Calculated properties

optB88-vdW//rev-vdW-DF2 run on MoO2I2(ads) → MoO2I(ads) + I(ads) on Mo(110) at a Si precoverage of 10.7 nm⁻², 1.12 nm² cell (remark: the same calculation in rev-vdW-DF2 missed its lab check on clean surfaces' barriers; no saddle, and the path may rise further; a reactant or product has no intact minimum) finished: energy of the proposed path's top relative to the gas-phase reactant = -3.09 eV
optB88-vdW//rev-vdW-DF2 run on the reaction AlH2(Cp)* → AlH2* + (Cp)* on Al-terminated NiAl(100) (remark: the same calculation in rev-vdW-DF2 missed its lab check; the barrier may be far too high, as the top wasn't joined to the reactant; no saddle, as the path falls straight to the products) finished: energy of the proposed path's top relative to the gas-phase reactant = -2.97 eV